Computed values

r2SCAN run on amorphous InGaZnO4 of low density (4.75 g/cm³), In atom (bonded to 5 O at 2.04 to 2.20 Å), defect-free, quenched sample 6 (remark: such values missed their lab check, which had only other elements; a learned potential made the glass) finished: C_Q (e²qQ/h) of ¹¹⁵In = -153 MHz, EFG asymmetry parameter η = 0.40
r2SCAN run on non-crystalline In–Ga–Zn oxide with [In]:[Ga]:[Zn] = 10:1:1, In atom (bonded to 5 O; 3.22 Å from the defect) at an O vacancy (charge 0; the missing O was bonded to 2 In and 1 Ga; nearest metals Ga at 1.8 Å, In at 2.1 Å, In at 2.6 Å, In at 3.1 Å and In at 3.2 Å) (remark: such values missed their lab check, which had only other elements; a learned potential made the glass; it may ionize in a larger cell) finished: C_Q (e²qQ/h) of ¹¹⁵In = -299 MHz, EFG asymmetry parameter η = 0.82